First-principles data

TASK predicts that an Al vacancy near the interface of SiO2 on the polar faces of Al0.25Ga0.75N (3.1 Å into the Al0.25Ga0.75N from interface 1, the metal face, (0001), of Al0.25Ga0.75N against SiO2, at a site bonded to 4 N) (remark: one site in one model; not converged with the cell's size; the same calculation in HSE06 missed its lab check) has an effective correlation energy U (charge -1) of 0.85 eV.
r2SCAN meta-GGA predicts that oxygen vacancy near the interface of (0001)-oriented GaN with Al2SiO5 (interface 2, GaN (000-1) (N face)/amorphous Al2SiO5, d = 4.8 Å into the Al2SiO5, site bonded to 3 Al atoms) (remark: one site in one model; includes a wider rearrangement of the stack; not converged with the cell's size; a lower structure may be missing; the same calculation in HSE06 missed its lab check) has an effective correlation energy U (charge +1) of -2.00 eV.
DD-PBE0 predicts that O interstitial in amorphous In-Zn-O (In:Zn = 1:3) (where, in charge state 0, a peroxide bond joins an O lying 1.98 and 2.00 Å from two Zn atoms to an O lying 1.99 Å from Zn and 2.14 Å from In) (remark: a learned potential made the glass; not checked against measurements, and a related check on crystals missed; a single hole may be bound too weakly; one site in one model; includes a lasting rearrangement of the glass) has an effective correlation energy U of -1.07 eV.
HSE06 hybrid DFT gives V_C near the interface of SiO2 on the 4H polytype of SiC, (1-100) face (2.1 Å past interface 2 into 4H-SiC, position bonded to 4 silicon atoms) (remark: one site in one model; the defect moves or rebonds away from this site; this method missed its lab check) an effective correlation energy U (charge +1) of 0.55 eV and an effective correlation energy U (charge 0) of 0.41 eV.
TASK predicts that H interstitial close to the Si(001)/Si2N2O interface (on the a-Si2N2O side, 0.8 Å from interface 1, bonds to Si: 1 at charge +1, 1 at charge -1) (remark: one site in one model; includes a wider rearrangement of the stack; the same calculation in HSE06 missed its lab check) has an effective correlation energy U (charge 0) of 0.15 eV.
TASK predicts that O_i point defect near the interface of a-HfO2 on a-InGa3Zn2O8 (located 0.1 Å from interface 2 within a-HfO2, at q = +2 bonded to 1 Hf + 2 O, at q = -2 bonded to 2 Hf + 1 In) (remark: one site in one model; the same calculation in HSE06 missed its lab check) has an effective correlation energy U (charge +1) of 0.37 eV and an effective correlation energy U (charge 0) of 1.55 eV.
HSE06 hybrid DFT gives an O vacancy in the interfacial region between HfO2 and the Ga-terminated GaAs(001) substrate (0.4 Å into the amorphous HfO2 from interface 2, the lower cation-terminated (001) face of GaAs against HfO2, at a site bonded to 2 Ga + 1 Hf) (remark: one site in one model; a lower structure may be missing; this method missed its lab check) an effective correlation energy U (charge +1) of -0.60 eV.
HSE06 hybrid DFT predicts that O_i point defect near the interface of a-ZrO2 on a-Al2O3 (on the a-ZrO2 side, 3.2 Å from interface 2, bonds: 2 O at charge +2, 3 Zr at charge -2) (remark: one site in one model; the defect moves or rebonds away from this site; its depth differs with its charge; this method missed its lab check) has an effective correlation energy U (charge 0) of 0.78 eV and an effective correlation energy U (charge -1) of -0.44 eV.
TASK gives interstitial H near the monoclinic HfO2(001)/amorphous SiO2 interface (distance to interface 2 = 0.2 Å, in a-SiO2, CN(O) = 1 at q = +2, CN(Hf) = 1 and CN(Si) = 1 at q = -1) (remark: one site in one model; includes a wider rearrangement of the stack; its rebonding leaves an atom further out short of a bond; the H stays a proton, with its electrons on the stack's own atoms; the same calculation in HSE06 missed its lab check) an effective correlation energy U (charge +1) of 4.38 eV and an effective correlation energy U (charge 0) of -0.57 eV.
TASK gives O vacancy near the amorphous Y2O3/amorphous SiO2 interface (5.6 Å from interface 1 in a-SiO2, coordinated by 2 Si) (remark: one site in one model; includes a wider rearrangement of the stack; an unsure charge correction; the same calculation in HSE06 missed its lab check) an effective correlation energy U (charge +1) of -2.74 eV.
TASK gives Ga_i point defect near the interface of a-Al2O3 on a-InGa3Zn2O8 (on the amorphous InGa3Zn2O8 side of interface 1 at 1.8 Å, 4 O neighbours in the +3 state and 3 O + 1 Zn in the +1 state) (remark: one site in one model; includes a wider rearrangement of the stack; not converged with the cell's size; an unsure charge correction; its depth differs with its charge; the same calculation in HSE06 missed its lab check) an effective correlation energy U (charge +2) of -0.90 eV.
HSE06 hybrid DFT predicts that indium on the silicon site near the interface of a-SiO2 on a-InGaZnO4 (0.9 Å from interface 2 in a-SiO2, coordinated by 4 O) (remark: one site in one model; includes a wider rearrangement of the stack; involves a charge at which the stack's own anions bond to each other; not converged with the cell's size; this method missed its lab check) has an effective correlation energy U (charge 0) of 0.73 eV.
HSE06 hybrid DFT gives interstitial O near the interfaces of the HfO2/SiO2/Si(001) structure (0.8 Å on the Si side of interface 1, the top Si(001) face under SiO2, coordinated by 2 Si at charge 0 and by 2 Si at charge -2) (remark: one site in one model; the defect moves or rebonds away from this site; not converged with the cell's size; its depth differs with its charge; this method missed its lab check) an effective correlation energy U (charge -1) of -8.92 eV.
HSE06 hybrid DFT gives an In vacancy near the interface of Al2O3 on As-terminated In0.5Ga0.5As(001) (8.4 Å into the In0.5Ga0.5As from interface 2, the lower As-terminated (001) face of In0.5Ga0.5As against Al2O3, at a site bonded to 4 As) (remark: one site in one model; the defect moves or rebonds away from this site; not converged with the cell's size; this method missed its lab check) an effective correlation energy U (charge +2) of -0.51 eV and an effective correlation energy U (charge +1) of 0.91 eV.
r2SCAN meta-GGA predicts that a near-interfacial V_Si center in a Si3N4-on-Si(111) stack (depth 4.6 Å in Si (interface 1), site coordinated by 4 Si) (remark: one site in one model; a nearby site is lower; a lower state of another sort isn't counted; not converged with the cell's size; the same calculation in HSE06 missed its lab check) has an effective correlation energy U (charge -1) of 0.49 eV and an effective correlation energy U (charge -2) of 0.32 eV.
HISS gives N on O's site in amorphous InGaZnO4 (cooled at 270 K/ps) (mean over sites) (remark: a learned potential made the glass; not checked against measurements, and a related check on crystals missed; a single hole may be bound too weakly) an effective correlation energy U of 0.11 eV.
TASK gives a vacant Si site near the interface between a pseudomorphic Si0.5Ge0.5 layer and its Si(001) substrate (depth 7.5 Å in Si (interface 1), site coordinated by 4 Si) (remark: one site in one model; the same calculation in HSE06 missed its lab check) an effective correlation energy U (charge +1) of 0.05 eV, an effective correlation energy U (charge 0) of 0.59 eV and an effective correlation energy U (charge -1) of 0.05 eV.
TASK predicts that V_Ga near the HfO2/GaN(0001) interface (GaN side of interface 1, the Ga-face (0001) of GaN facing HfO2, 3.5 Å in, 4 N neighbours) (remark: one site in one model; the defect moves or rebonds away from this site; includes a wider rearrangement of the stack; the same calculation in HSE06 missed its lab check) has an effective correlation energy U (charge +2) of 0.86 eV.
TASK gives O interstitial close to the Si(001)/SiO2 interface (0.4 Å into Si, measured from interface 1, 2 Si bonds (q = +2), 2 Si bonds (q = -2)) (remark: one site in one model; includes a wider rearrangement of the stack; its rebonding leaves an atom further out short of a bond; the defect moves or rebonds away from this site; the same calculation in HSE06 missed its lab check) an effective correlation energy U (charge -1) of -1.96 eV.
HSE06 (relaxed in HSE06) predicts that interstitial O in a non-crystalline In-Ga-Zn mixed oxide (In:Ga:Zn = 2:3:1 by moles of metal) (site that relaxes to a peroxide ion in charge state 0, with one O bonded to Ga at 1.90 Å and In at 2.16 Å and the second O to Ga at 1.94 Å and Zn at 2.18 Å) (remark: a learned potential made the glass; not checked against measurements, and a related check on crystals missed; one site in one model; includes a lasting rearrangement of the glass) has an effective correlation energy U of -0.66 eV.
DD-PBE0 predicts that oxygen interstitial in a-Ga2O3 (site where it relaxes to a peroxide ion at charge 0, O bonded to Ga (1.93, 1.95 Å) and its partner O to Ga (1.93 Å)) (remark: a learned potential made the glass; not checked against measurements, and a related check on crystals missed; a single hole may be bound too weakly; one site in one model; includes a lasting rearrangement of the glass) has an effective correlation energy U of -0.65 eV.
r2SCAN meta-GGA predicts that O interstitial close to the Si(001)/HfO2 interface (0.5 Å into the amorphous HfO2 from interface 1, the upper (001) face of Si against HfO2, bonded to 1 Hf + 2 Si at charge 0, bonded to 1 Hf + 1 Si at charge -2) (remark: one site in one model; includes a wider rearrangement of the stack; its rebonding leaves an atom further out short of a bond; the defect moves or rebonds away from this site; not converged with the cell's size; the same calculation in HSE06 missed its lab check) has an effective correlation energy U (charge -1) of -4.30 eV.
r2SCAN meta-GGA gives interstitial O in amorphous Ga-Zn oxide (Ga:Zn = 1:2) (at a site where it rests at charge 0 as a peroxide ion, with O bonded to Ga at 1.94 Å, Ga at 1.94 Å, and O bonded to Zn at 2.05 Å, Zn at 2.06 Å) (remark: a learned potential made the glass; not checked against measurements, and a related check on crystals missed; a single hole may be bound too weakly; one site in one model; a lower form exists; includes a lasting rearrangement of the glass; the holes would rather be in the valence band) an effective correlation energy U of 0.57 eV.
HISS gives interstitial N near the interface of SiO2 on Si3N4 (1.2 Å into the amorphous SiO2 from interface 1, bonded to 1 N at charge +3, bonded to 3 Si at charge -3) (remark: one site in one model; includes a wider rearrangement of the stack; the defect moves or rebonds away from this site; not converged with the cell's size; its depth differs with its charge; the same calculation in HSE06 missed its lab check) an effective correlation energy U (charge -2) of -1.99 eV.
HSE06 hybrid DFT gives a vacancy on the Ga site near the interface of SiO2 on both polar surfaces of GaN (GaN side of interface 1, the Ga-face (0001) of GaN facing SiO2, 6.0 Å in, 4 N neighbours) (remark: one site in one model; not converged with the cell's size; an unsure charge correction; this method missed its lab check) an effective correlation energy U (charge -1) of 0.39 eV and an effective correlation energy U (charge -2) of 0.39 eV.
TASK gives an Al vacancy near the interface of Al0.5Ga0.5N strained in-plane to the GaN(0001) lattice (1.6 Å into Al0.5Ga0.5N from interface 1, Ga-face (0001) GaN against Al0.5Ga0.5N, site bonded to 4 N) (remark: one site in one model; a broken-symmetry spin state; the same calculation in HSE06 missed its lab check) an effective correlation energy U (charge 0) of 0.83 eV.
HSE06 hybrid DFT gives O vacancy near the amorphous HfO2/amorphous Al2O3 interface (1.9 Å from interface 1 in a-HfO2, coordinated by 3 Hf) (remark: one site in one model; this method missed its lab check) an effective correlation energy U (charge 0) of 0.51 eV and an effective correlation energy U (charge -1) of 0.00 eV.
HSE06 hybrid DFT predicts that a Si vacancy near the interface of SiO2 on Si0.5Ge0.5(001) strained to Si (0.6 Å into the amorphous SiO2 from interface 1, at a site bonded to 1 Ge + 2 O + 1 Si) (remark: one site in one model; its rebonding leaves an atom further out short of a bond; not converged with the cell's size; this method missed its lab check) has an effective correlation energy U (charge -1) of 0.58 eV.
TASK gives H interstitial close to the Ge(111)/GeO2 interface (on the a-GeO2 side, 2.2 Å from interface 1, bonds to O: 1 at charge +1, 1 at charge -1) (remark: one site in one model; includes a wider rearrangement of the stack; the H stays a proton, with its electrons on the stack's own atoms; the same calculation in HSE06 missed its lab check) an effective correlation energy U (charge 0) of -0.24 eV.
HSE06 hybrid DFT gives a near-interface Ge vacancy in SiO2/Si0.75Ge0.25(110) (Si0.75Ge0.25 pseudomorphic to Si) (8.7 Å deep in Si0.75Ge0.25 from interface 1, site coordinated by 2 Ge and 2 Si) (remark: one site in one model; this method missed its lab check) an effective correlation energy U (charge +1) of 0.14 eV, an effective correlation energy U (charge 0) of 0.67 eV, an effective correlation energy U (charge -1) of 0.35 eV and an effective correlation energy U (charge -2) of 0.37 eV.
HISS predicts that Mo on Al's site near the interface of amorphous Al2O3 on monolayer MoS2 (2.0 Å into the amorphous Al2O3 from interface 1, at a site bonded to 4 O) (remark: one site in one model; includes a wider rearrangement of the stack; the defect moves or rebonds away from this site; not converged with the cell's size; an unsure charge correction; the same calculation in HSE06 missed its lab check) has an effective correlation energy U (charge +2) of 1.35 eV.
r2SCAN meta-GGA predicts that O_i point defect near the interface of a-La2O3 on a-SiO2 (on the a-La2O3 side, 1.8 Å from interface 1, bonds to La: 4 at charge +2, 4 at charge -2) (remark: one site in one model; the defect moves or rebonds away from this site; not converged with the cell's size; its depth differs with its charge; the same calculation in HSE06 missed its lab check) has an effective correlation energy U (charge +1) of -0.76 eV.